SiC (space group F-43m), interstitial Si at the C core of the 90° Shockley partial, Burgers vector 1/6⟨112⟩, line along ⟨110⟩, glide plane (111), core structure: glide set, with the double-period reconstruction, one defect per 12.3 Å of line | HSE06 on r²SCAN geometries (remark: the same calculation in r2SCAN missed its lab check in Si; an electronic state is unsure) | defect–dislocation interaction energy at E_F = E_g/2 above the VBM, attraction counted as positive, charge +1 at the core and +3 in bulk: 4.93 eV | dislocation binding energy of the defect with charge +2, positive if attractive: 5.44 eV | dislocation binding energy of the defect with charge 0, positive if attractive: 6.37 eV
hydroxylated α-Al2O3(0001) with a bridging OH density of 15.3 nm⁻², band of the rock of CH3 bonded to Al (mixed with the bend of OH bonded to two Al; antisymmetric Al-C stretch of CH3 bonded to Al; the 3rd highest in wavenumber of 3 such; 7 modes per cell) at the reacting site after the step O-SiMe3* + Al2Me6 → O-Al2Me5* + SiMe4 (earlier: SiMe3(NMe2) binds at O-H and loses NMe2 as HNMe2), simulation cell of 1.4 nm² | DFT (PBEsol) (remark: not checked against measurements; the product may have lower forms; less sure, as it couples to atoms that were held; rough, from few k-points) | sum of the two in-plane components of the infrared intensity per cell: 650 km/mol
diamond cubic Si, complex of a substitutional tellurium atom and a substitutional gold atom, charge +1, spin 1, about C3v symmetry, nucleus: Si with 4 Si at 2.34 to 2.36 Å, 3.86 Å from the atom with the most spin, mean of 6 alike | DD-PBE0 on HSE06 geometries (remark: the ground state is unsure) | spin density integrated over the atom's Voronoi cell: 0.042 electrons
wurtzite CdSe (P63mc) with Al on 6.25% of the Cd sites (1.1×10²¹ cm⁻³), periodic array of neutral dopants, at the undoped r2SCAN+rVV10 lattice, no spin-orbit coupling | DFT (r2SCAN) (remark: not checked against measurements) | folding-corrected band slope dE/dk at the Fermi surface relative to the undoped band's: 1 | spectral weight of the band crossing E_F after unfolding: 93 % | contribution of aluminum orbitals to the band on the Fermi surface (FS): 3.8 % | replaced-atom character of the undoped band at the Fermi surface: 2.9 %
reaction Si(CH3)2(OC(CF3)(CHC(CF3)(O)))* → hfac* + Si(CH3)2* on Cu(111), hfac: hexafluoroacetylacetonate | rev-vdW-DF2 | d_TS(Si-O), breaking bond: 2.68 Å | TS imaginary mode frequency with a frozen slab (absolute value): 73 1/cm | q_Bader(ads) at the TS: -0.47 e | ZPE correction to the forward barrier: 0.00 eV
a-InZnO (In:Zn = 1:2), Zn atom (neighbours O at 1.93, 1.99, 2.15 and 2.38 Å; H at 1.68 Å; nearest metal Zn at 2.62 Å; 1.68 Å from the defect) at an O vacancy holding two H (charge 0; as two H on metals; the missing O was bonded to 2 In and 2 Zn; nearest metals In at 2.1 Å, Zn at 2.2 Å, Zn at 2.4 Å, In at 2.8 Å and Zn at 3.0 Å) | LAK on r²SCAN geometries (remark: such values missed their lab check; a learned potential made the glass; includes a lasting rearrangement of the glass) | ⁶⁷Zn C_Q: -19.8 MHz | asymmetry parameter η of the electric field gradient tensor: 0.43
Al (space group Fm-3m), random distribution of F on the Al sublattice, 5.8 defects per 100 lattice sites, static lattice, directionally averaged | PBEsol + Kubo-Greenwood (remark: many defects may have changed form on relaxing) | residual electrical resistivity: 19.3 micro-ohm cm | ratio of residual resistivity ρ_0 to defect content: 3.3 μΩ cm per % of sites
amorphous Ga2O3, O atom (bonded to 3 Ga; 2.99 Å from the defect) at interstitial H (charge +1; as a hydroxyl; nearest metals Ga at 2.3 Å, Ga at 2.3 Å, Ga at 2.5 Å, Ga at 2.5 Å and Ga at 3.1 Å) | DFT (r2SCAN) (remark: not checked against measurements; a learned potential made the glass; without the cell's charged background, about 0.2 eV higher per unit of positive charge; with the core hole its sign may differ) | initial-state O 1s binding energy relative to the average for oxygen in the defect-free film: 0.40 eV | defect-induced initial-state shift in the O 1s binding energy of the same atom: -0.05 eV
the reaction HCl* → Cl* + H* on Al/Ir-terminated IrAl(110) precovered with 7.8 Cl per nm², 1.02 nm² cell | harmonic transition-state theory on r²SCAN+rVV10//rev-vdW-DF2 (remark: the same calculation in rev-vdW-DF2 missed its lab check on clean surfaces' barriers; the barrier may be too high, as the path starts above the reactants' lowest state; the layer rearranges into a higher form than its reference, and a lower one may exist) | log10 of the rate constant of the forward reaction in s⁻¹ at 200 °C: 4.4 | log10 of the rate constant of the forward reaction in s⁻¹ at 300 °C: 5.6 | log10 of the rate constant of the forward reaction in s⁻¹ at 400 °C: 6.4 | log10 γ (reaction probability per gas-phase collision with the surface, no blocking by the layer, 300 °C): -7.1
H-containing O vacancy near the interface of Al2O3 on an Ga-terminated GaAs(001) surface, 0.1 Å into the amorphous Al2O3 from interface 1, the upper cation-terminated (001) face of GaAs against Al2O3 | HISS (remark: one site in one model; includes a wider rearrangement of the stack; a lower structure may be missing; its depth differs with its charge; not checked against measurements) | passivation reaction energy relative to H2 molecules, with the Fermi level at GaAs midgap (negative if exothermic): 0.17 eV
Dy-substituted GaN in the zinc blende structure, with a Dy cation site fraction of 4.17%, no applied stress, one SQS realization with cell contents Ga46Dy2N48 | r²SCAN+rVV10 | Ga effective coordination number: 4.0 | average first-shell bond length of Ga: 1.948 Å | Dy effective coordination number: 4.0 | average first-shell bond length of Dy: 2.191 Å | N effective coordination number: 3.9 | average first-shell bond length of N: 1.952 Å
individual Pt adatom at the Zn(0001) B-step with triangular microfacets | r²SCAN+rVV10 (remark: this method missed its lab check on metal adatoms; probably depends on the cell's size; one such structure, met by chance) | adsorption energy from the free atom, once it has entered or rearranged the surface: -6.782 eV
pristine Mo(110), C atom (bonded to H and 2 C, and to Mo of the surface; one of 2 alike) of intact adsorbed Ru(EtCp)2, 0.89 nm⁻² coverage | PBEsol ΔSCF on r²SCAN+rVV10 geometries (remark: not checked against measurements; partly dissociated, with a bond stretched by over 18%) | core-level C 1s binding-energy shift (relative to C bonded to H, 2 C and Ru in gaseous Ru(EtCp)2, the lower in binding energy of 2 such, after adding the adsorbate-free surface's work function): -1.29 eV
ferroelectric Pca2_1 ZrO2(001) film sandwiched between Mo(110) electrodes under short-circuit conditions, 8 cation planes thick, bcc Mo strained to fit the film, abrupt single-domain model, polarization counted from cubic fluorite, with 1/2 N added for each outermost cation at its top interface | PBEsol on r²SCAN+rVV10 geometries (remark: not checked against measurements; such voltages were far off in lab checks, mostly with the wrong sign) | (φ_n^top − φ_n^bottom)/e at zero displacement field: -0.21 V
reaction Hf(CH3)(NH3)Cp2* → Hf(CH3)(NH2)Cp2* + H* on Hf/N-terminated HfN(100) | harmonic transition-state theory on r²SCAN+rVV10//rev-vdW-DF2 (remark: the same calculation in rev-vdW-DF2 missed its lab check on barriers) | log10 of the rate constant of the forward reaction in s⁻¹ at 200 °C: 6.7 | log10 of the rate constant of the forward reaction in s⁻¹ at 300 °C: 7.9 | log10 of the rate constant of the forward reaction in s⁻¹ at 400 °C: 8.7 | log10(k_rev/s⁻¹) at 300 °C, per site at unit coverages: -14.7
gaseous Rh(acac)(C2H4)2, name: (acetylacetonato)bis(ethylene)rhodium | G0W0@ωB97X-D3(BJ)//ωB97X-D3(BJ) (remark: not checked against measurements) | ionisation energy of occupied level 7, counted from the highest, degenerate levels grouped: 10.5 eV | ionisation energy of occupied level 8, counted from the highest, degenerate levels grouped: 11.0 eV | ionisation energy of occupied level 9, counted from the highest, degenerate levels grouped: 11.2 eV | ionisation energy of occupied level 10, counted from the highest, degenerate levels grouped: 12.0 eV | ionisation energy of occupied level 11, counted from the highest, degenerate levels grouped: 12.6 eV | ionisation energy of occupied level 12, counted from the highest, degenerate levels grouped: 12.8 eV
tetragonal SnO, complex of a nitrogen atom occupying an oxygen lattice site and an indium atom occupying a tin lattice site, charge -1, Cs symmetry, local vibrational mode: the highest of 2 | DFT (r2SCAN) (remark: its lab check passed, but had no case like this) | harmonic ¹⁴N → ¹⁵N isotope shift for the defect N atom: -14.7 1/cm
Pt diffusion in bulk Ir | DFT (r2SCAN) (remark: this method missed its lab check) | energy of substitutional Pt above the most favourable Pt configuration there: 0.00 eV | energy of the Pt–vacancy pair on the Ir lattice sites above the Pt ground-state configuration there: 1.50 eV
AlN (space group P63mc), Sc_Al at a c-type screw threading dislocation, b = [0001], line direction [0001], lowest-energy core found, one defect every 10.0 Å along the line | DFT (r2SCAN) (remark: not checked against measurements) | ε(0/-1) − E_VBM,bulk at the core: 3.00 eV
hydrolysis of the Si–Ge bond in the SiGe cluster model Si(OH)3-Ge(GeH3)3 by H2O in aqueous solution, associative pathway in pure water, 3 extra explicit H2O | PBE0-D3(BJ)/SMD//B3LYP-D4 (remark: this method missed its lab check) | ΔG of the reactant complex vs. separated reactants (25 °C): -1.7 kJ/mol | relative Gibbs energy of TS1 (Si-O formation, 25 °C, separated reactants taken as zero): 55.6 kJ/mol | relative Gibbs energy of intermediate 1 (adduct, 25 °C, separated reactants = 0): 48.4 kJ/mol | G(TS2) − G(separated reactants) for the Si–Ge bond-breaking step at 25 °C: 61.8 kJ/mol | free energy of intermediate 2, with the bond cleaved and a new group on the centre, relative to the isolated reactants at 25 °C: 37.3 kJ/mol | Gibbs free energy of TS3 (H transfer) relative to the separated reactants at 25 °C: 59.7 kJ/mol
solution-phase reaction H2O + SiF2(OH)(GeH3) → SiF2(OH)2 + GeH4 (solvent: water), solutes in molecular (undissociated) form, 1 M in pure water, implicit solvation only | DLPNO-CCSD(T)/CBS//B3LYP-D4 plus ωB97M-V/SMD solvation (remark: checked against only a few measurements) | ΔG_rxn at 25 °C: -108.0 kJ/mol
the reaction RhCl(PF3)2* → Rh(PF3)2* + Cl* on Rh(111) precovered with 6.4 CH3 per nm², 1.57 nm² cell | rev-vdW-DF2 (remark: this method missed its lab check on clean surfaces' barriers; the saddle has no imaginary mode on a rigid slab; any barrier to entering the layer is left out) | E_TS relative to the gas-phase reactant: -2.49 eV
zero-bias junction of w-Al0.86Sc0.14N(0001) with N-terminated VN(111) on both sides, film thickness: 8 cation planes, alloy order: zigzag minority-cation chains, electrodes: rock-salt VN strained to the film, interfaces: abrupt, single domain, plane order: tail to head of P | r²SCAN+rVV10 (remark: not checked against measurements; an electrode reconstructed) | average Bader charge of the cations in cation plane 7: 2.33 e | average Bader charge of the cations in cation plane 8: 2.34 e
a-GaZnO (Ga:Zn = 5:1), O atom (bonded to 2 Ga and 1 Zn; 2.79 Å from the defect) at interstitial H (charge -1; as H on metal; nearest metals Ga at 1.6 Å, Ga at 2.7 Å, Ga at 3.2 Å, Ga at 3.2 Å and Zn at 3.4 Å) | DFT (r2SCAN) (remark: such values missed their lab check; a learned potential made the glass; usually not the lowest form at this charge; includes a lasting rearrangement of the glass) | ¹⁷O quadrupolar coupling constant C_Q: 4.19 MHz | asymmetry parameter η of the electric field gradient tensor: 0.60